{"formula": "non-crystalline Se-Te-As (28 at.% Te and 26 at.% As, balance Se)", "xc": "r²SCAN+rVV10", "remark": "a learned potential made the glass; this method failed its lab check; its conductivities tend to be low", "Allen-Feldman thermal conductivity (600 K) [W/(m K)]": 0.142}
{"formula": "non-crystalline (Si₀.₇₃Ge₀.₂₇)O₂", "xc": "r²SCAN+rVV10", "remark": "a learned potential made the glass; the cells have voids; this method failed its lab check; its conductivities tend to be low", "Allen-Feldman thermal conductivity (100 K) [W/(m K)]": 0.433, "Allen-Feldman thermal conductivity (150 K) [W/(m K)]": 0.573, "Allen-Feldman thermal conductivity (200 K) [W/(m K)]": 0.664, "Allen-Feldman thermal conductivity (250 K) [W/(m K)]": 0.728, "Allen-Feldman thermal conductivity (400 K) [W/(m K)]": 0.840, "Allen-Feldman thermal conductivity (500 K) [W/(m K)]": 0.881}
{"formula": "non-crystalline B-N (22 at.% N, balance B, ρ = 2.094 g/cm³)", "xc": "r²SCAN+rVV10", "remark": "a learned potential made the glass; the alloy has partly unmixed; this method failed its lab check; its conductivities tend to be low", "Allen-Feldman thermal conductivity (600 K) [W/(m K)]": 1.91}
{"formula": "non-crystalline tantalum barium titanium niobium oxide (Ta₀.₅₂Ba₀.₁₉Ti₀.₁₇Nb₀.₁₂O₂.₁₃)", "xc": "r²SCAN+rVV10", "remark": "a learned potential made the glass; this method failed its lab check; its conductivities tend to be low", "Allen-Feldman thermal conductivity (100 K) [W/(m K)]": 0.331, "Allen-Feldman thermal conductivity (150 K) [W/(m K)]": 0.441, "Allen-Feldman thermal conductivity (200 K) [W/(m K)]": 0.522, "Allen-Feldman thermal conductivity (250 K) [W/(m K)]": 0.582, "Allen-Feldman thermal conductivity (400 K) [W/(m K)]": 0.683, "Allen-Feldman thermal conductivity (500 K) [W/(m K)]": 0.716}